First-principles data

Task: estimate the r2SCAN result for Mg substituting for Si neighboring Cl substituting for C in 4H-silicon carbide (most stable configuration of each charge state) (remark: not checked against measurements).
Answer: relaxation volume in charge state +1 with the Fermi level at the valence band maximum 15.7 Å3, relaxation volume (charge state +1, electron reservoir at the CBM) 16.1 Å3, formation energy shift per percent of tensile biaxial (001) strain, q = +1, at E$_F$ = E$_V$ -425 meV/%, minimum ∂E$_{form}$/∂ε over orientations, uniaxial tension along [100] with lateral relaxation, charge state +1, Fermi level at E$_v$ -215 meV/% and strain coefficient of the formation energy (tension positive) for uniaxial loading along [100] with free lateral relaxation, most positive over orientations, charge +1, Fermi level at E$_V$ -148 meV/%

Task: estimate the DD-PBE0 on HSE06 geometries result for Pd substituting for Zn in ZnO (zinc oxide) (charge +2, spin 1, about C3v symmetry, nucleus: Zn with 4 O at 1.92 to 2.06 Å, 3.02 Å from the atom with the most spin, mean of 3 alike) (remark: the isotropic part lacks core polarization).
Answer: ⁶⁷Zn isotropic hyperfine interaction A$_{iso}$ -2.76 MHz and ⁶⁷Zn dipolar hyperfine coupling T (A∥ = a$_{iso}$ + 2T) 0.06 MHz

Q: What does r²SCAN on HSE06 geometries give for Ge substituting for Al neighboring F substituting for O in alpha-alumina (+1 charge state, S = 1/2, symmetry close to C1) (remark: this charge is never the stable one)?
A: The total spin population on the Al atoms is 0.01 electrons, the total spin population on the F atoms is 0.09 electrons, the total spin population on the Ge atoms is 0.44 electrons and the total spin population on the O atoms is 0.45 electrons.

Task: estimate the LC-ωPBE-D3(BJ)/SMD//B3LYP-D4 result for the cleavage of the Si–H bond in the Si(SiH$_3$)$_3$–H cluster model of silicon by F⁻ in aqueous solution (associative pathway, 2 additional explicit waters, etchant concentration 1 mol/L) (remark: this method missed its lab check).
Answer: Gibbs energy of activation at 25 °C taken as the largest increase from the reactants or any preceding minimum 108.3 kJ mol⁻¹ and log10 of the per-bond transition state theory rate in s⁻¹ at 25 °C in 1 M etchant -6.2

Task: estimate the HSE06 result for Lu substituting for Hf in baddeleyite-type hafnium oxide (charge 0, spin 1/2, about C1 symmetry, nucleus: O with 2 Hf at 2.01 to 2.03 Å and 1 Lu at 2.24 Å, 2.85 Å from the atom with the most spin) (remark: a lower, rearranged state exists).
Answer: p contribution to the site's PAW-sphere spin magnetisation 0.021 electrons

Q: What does HSE06 on r²SCAN+rVV10 geometries give for wurtzite AlN with Li on 4.17% of the cation sites and Hf on 8.33% of the cation sites (stress-free, one quasi-random Al42Hf4Li2N48 cell, lowest unconstrained path found for polarization reversal in 48 formula units) (remark: not checked against measurements)?
A: The energy barrier for polarization reversal is 68.8 meV per formula unit.

Q: What does r²SCAN with HSE06 band edges give for As on Ta's site in Aurivillius-phase SrBi2Ta2O9 in Cmc21 (with the pure elements as reservoirs) (remark: not checked against measurements)?
A: The formation energy for E$_F$ in the middle of the band gap is 7.00 eV and the preferred defect charge q with the electron chemical potential at mid-gap is 0.00 e.

Task: estimate the r²SCAN with HSE06 band edges result for Cu substituting for Ta in B-tantalum pentoxide in C2/c, no. 15 (remark: a further charge may be stable; this method missed its lab check).
Answer: most positive stable charge state 3 e

Q: What does rev-vdW-DF2//r²SCAN+rVV10 give for the reaction Si-H* + Fe(iPr-amd)2 → Si-Fe(iPr-amd)* + HiPr-amd (ligand exchange on a hydrogen-ended surface; iPr-amd = N,N'-diisopropylacetamidinato) on Si(100)-(2×1), with one H on each dimer atom (1.18 nm² cell) (remark: not checked against measurements)?
A: The adsorption energy prior to reaction, negative for binding is -0.81 eV, the energy of the separated products relative to the separated reactants is 0.44 eV, the reaction energy at the most stable site found, from separated reactants to separated products is 0.25 eV, the E(adsorbed products) − E(separated reactants), before desorption is -0.97 eV and the ΔE$_{des}$ of the gaseous product is 1.41 eV.

Task: estimate the LDA result for O-deficient, Tb-doped monoclinic HfO$_2$ (P21/c), 6.25% of cation sites holding Tb and 1.56% of O sites empty for charge neutrality (0 GPa, Hf$_{30}$Tb$_2$O$_{63}$ quasirandom supercell, single configuration).
Answer: mean static relative permittivity at constant strain 17.2, minimum principal value of the static relative permittivity tensor at fixed strain 14.4, intermediate principal clamped static permittivity ε^S 17.7 and largest eigenvalue of the static dielectric tensor at fixed strain 19.4

Q: What does TASK give for interstitial O near the interface of SiO2 on the polar faces of Al0.25Ga0.75N (0.3 Å into the amorphous SiO2 from interface 2, the N face, (000-1), of Al0.25Ga0.75N against SiO2, bonded to 1 Ga + 1 O + 1 Si at charge +2, bonded to 1 Ga + 1 Si at charge -2) (remark: one site in one model; the defect moves or rebonds away from this site; the same calculation in HSE06 missed its lab check)?
A: The Hubbard U of the defect level, U_eff, with q = +1 as the middle charge state is 0.90 eV.

Q: What does r²SCAN+rVV10//rev-vdW-DF2 give for the reaction CH3CH2I* → CH2CH2I* + H* on Ir(111) precovered with 3.1 acac per nm² (1.61 nm² cell, acac: acetylacetonate) (remark: the same calculation in rev-vdW-DF2 missed its lab check on clean surfaces' barriers; the layer has a lower arrangement that the search missed; the barrier may be too high, as the path starts above the reactants' lowest state; the layer rearranges into a higher form than its reference, and a lower one may exist; the search may have missed a lower arrangement of the layer; it binds differently on the clean surface; the clean surface's cell may differ in width)?
A: The transition-state energy relative to that on the clean surface, both referenced to the gas phase is 1.99 eV.

Task: estimate the RPBE on r²SCAN geometries result for Nb substituting for Ti in Ti$_3$SiC$_2$ (titanium silicon carbide) in P6$_3$/mmc, no. 194 (lowest-energy inequivalent site) (remark: not checked against measurements).
Answer: solution energy of Nb relative to bulk Nb and bulk Ti 0.30 eV

Q: What does harmonic transition-state theory on RPBE//rev-vdW-DF2 give for (CH3)2NNH2(ads) → CH3N(CH2)NH2(ads) + H(ads) on acetylacetonate-covered Rh(111) (1.9 ligands/nm²) (1.57 nm² cell, acac: acetylacetonate) (remark: the barrier may be too high, as the path starts above the reactants' lowest state; may be too fast, as any rise to the separated fragments isn't counted)?
A: The log10 of the forward rate constant in s⁻¹ at 200 °C is 4.8, the log10 of the forward rate constant in s⁻¹ at 300 °C is 6.3 and the log10 of the forward rate constant in s⁻¹ at 400 °C is 7.4.

Q: What does PBEsol give for wurtzite ZnO with Cd on 8.33% of the cation sites ((0001) film at 0% biaxial strain, one quasi-random Zn44Cd4O48 cell) (remark: not checked against measurements; the gap is narrow, which makes responses unsure)?
A: The low-frequency dielectric constant for E ⊥ c, clamped cell is 10.59 and the static dielectric constant along c at fixed strain is 11.40.

Q: What does LDA give for an NbOI2-type monolayer of TaOClI (Cl and I on alternate bridges, with the metals paired across Cl) (relaxed from a polar start) (remark: not checked against measurements; it has no polar well)?
A: The valence band maximum with respect to the top-surface vacuum level is -5.660 eV and the vacuum-aligned CBM (top-side vacuum reference) is -4.876 eV.